| compound | space group | case | experimental value | method | remark | result |
|---|---|---|---|---|---|---|
| Li2Ga2SeS3 | C2 | - | - | r2SCAN meta-GGA | - | conduction-band effective mass 0.35 m_0 |
| Sr2Zn | I4/mmm | - | - | rMS-RPBEl | doubtful | mean density of states in a window of roughly ±0.2 eV centred on EF 0.925 states/eV per atom; mean Fermi speed 3.789 10⁵ m/s |
| Cs3RbTeHI | I4mm | - | - | PBEsol+D3(BJ) | - | conduction-band effective mass 0.34 m_0 |
| MgNbCu4 | F-43m | - | - | r2SCAN meta-GGA | - | electron-phonon coupling constant λ 0.419; electron MFP at 300 K 3.743 nm |
| Ti3AlC | Pm-3m | - | - | TPSS | - | computed bandgap 0.00 eV |
| HgGa4Sb4Te | R3m | -1% axial strain in the [11-20] direction | - | PET-OMat-S (machine-learned potential) | - | lowest q = 0 optical phonon frequency ν_opt (minus sign if imaginary) 19.20 cm⁻¹ |
| Ti2V3Fe | R-3m | - | - | HSE06 hybrid DFT | - | computed bandgap 0.00 eV |
| Ba2RuH6 | Fm-3m | - | - | r2SCAN meta-GGA | without LO-TO splitting | highest optical phonon frequency at Γ 1724 cm⁻¹ |
| HfZrSe2Te2 | P-3m1 | -0.5% biaxial strain in the (0001) plane | - | optB88-vdW | - | mean density of states in a window of roughly ±0.2 eV centred on EF 0.273 states/eV per atom; energy relative to the unstrained structure 0.555 meV/atom; ⟨σ∥⟩ (tension positive) -0.550 GPa |
| WAlB MAB phase | - | - | - | DFT (PBEsol) | - | mean density of states in a window of roughly ±0.2 eV centred on EF 0.213 states/eV per atom; directionally averaged bare plasma frequency 3.525 eV; product of resistivity and electron mean free path, averaged over directions 21.75 10⁻¹⁶ Ω m² |
| ordered Mg0.5Cd0.25Zn0.25O | Cm | - | - | DFT (PBEsol) | - | bulk modulus B 118 GPa |
| KGaSiSeS3 | P1 | - | - | SevenNet-l3i5 (machine-learned potential) | - | bulk modulus B 23 GPa |
| ordered Ge0.25Si0.75 | P-6m2 | -3% isotropic strain within the (0001) plane | - | PBEsol on HSE06 bands with spin–orbit coupling | - | directionally averaged electron mobility at 300 K 389.6 cm²/(V s); electron mobility μn (avg. in strained plane, T = 300 K) 337.8 cm²/(V s); out-of-plane component of the electron mobility μn under in-plane strain (300 K) 493.1 cm²/(V s); μp normal to the strained plane at 300 K 1420 cm²/(V s) |
| SrCaHgF6 | Imm2 | - | - | r2SCAN meta-GGA | - | Sr–neighbour distance averaged over the 8 closest atoms 2.474 angstrom |
| LiBaSb | P-6m2 | - | - | rev-vdW-DF2 | - | bulk modulus B 30 GPa |
| RuPdGa2 | P4/mmm | - | - | PET-MAD-S 1.6 (machine-learned potential) | - | lowest q = 0 optical phonon frequency ν_opt (minus sign if imaginary) 120.3 cm⁻¹ |
| CsRb3TlBr5 | P1 | - | - | r2SCAN meta-GGA | - | transverse elastic wave velocity in the polycrystal 1.270 km/s; θD from elastic constants 121.5 K |
| ZnHg2Te3 | I2_12_12_1 | - | - | Stillinger-Weber (force field) | - | G_VRH 11.52 GPa; Hill-averaged Young's modulus 32.21 GPa; ω_max(Γ) of the simulation cell 241.8 cm⁻¹; νH 0.399; longitudinal acoustic velocity (polycrystalline average) 2.950 km/s; transverse elastic wave velocity in the polycrystal 1.211 km/s |
| TaAsO5 | P4/nmm | - | - | DFT-LDA | - | conduction-band effective mass 0.90 m_0 |
| BiSeBr | P21/m | - | BiSeBr (Pnma): density 6.94 g/cm³ (298 K, X-ray) | HSE06+D3 | - | calculated density 6.109 g/cm^3; average nearest-neighbor distance 2.889 angstrom; unit-cell parameter a 7.045 angstrom; b lattice parameter 4.142 angstrom; c-axis length 7.325 angstrom; interaxial angle β in the conventional cell 110.7 degrees |
| HgF2 | Pnma | - | - | HSE06 hybrid DFT | - | computed bandgap 2.76 eV |
| SrRuO3 | Imma | - | - | r2SCAN meta-GGA | - | lowest q = 0 optical phonon frequency ν_opt (minus sign if imaginary) 61.55 cm⁻¹ |
| YVN2 | R-3m | at the lattice parameters of YTaN2 | - | SG4 | - | mean density of states in a window of roughly ±0.2 eV centred on EF 0.563 states/eV per atom; mean Fermi speed 2.652 10⁵ m/s |
| TiRuNiAl | F-43m | - | - | DFT (PBEsol) | - | volume 13.1 Å³ per atom |
| HgMg3Te4 | Amm2 | +2% uniaxial strain along [001], other dimensions held | - | DFT (PBEsol) | - | computed bandgap 0.85 eV |
| NaBiHf2O6 | Imm2 | +2% axial strain in the [001] direction | - | G0W0+BSE | - | binding energy of the lowest Q = 0 exciton 0.364 eV; lowest optically allowed excitonic transition energy 4.493 eV; refractive index at 589 nm including excitonic effects 2.349 |
| Mg2VO4 | C2/m | - | - | DFT (PBEsol) | - | lowest q = 0 optical phonon frequency ν_opt (minus sign if imaginary) -26.44 cm⁻¹ |
| La3Y2LuSb3P3 | Cm | - | - | r2SCAN meta-GGA | - | calculated density 5.982 g/cm^3; average nearest-neighbor distance 2.964 angstrom; unit-cell parameter a 7.444 angstrom; b lattice parameter 12.89 angstrom; c-axis length 7.522 angstrom; interaxial angle β in the conventional cell 109.3 degrees |
| Cs2NaWF6 | Fm-3m | - | - | r2SCAN-L | - | E_f -2.50 eV atom⁻¹ |
| CsHO | Cmc2_1 | (001) biaxial strain, ε∥ = +3%, ε⊥ = 0 | - | HSE06 hybrid DFT | doubtful: the cell isn't fully relaxed | computed minimum direct energy gap 5.028 eV; energy relative to the unstrained structure 2.472 meV/atom; ⟨σ∥⟩ (tension positive) 0.649 GPa |
| MnFeGa2 | Fm-3m | - | - | DFT (PBEsol) | - | lowest q = 0 optical phonon frequency ν_opt (minus sign if imaginary) 187.4 cm⁻¹ |
| InSbS3 | Cmc21 | - | - | MACE-MPA-0+D3(BJ) (machine-learned potential) | - | E_f -0.49 eV atom⁻¹ |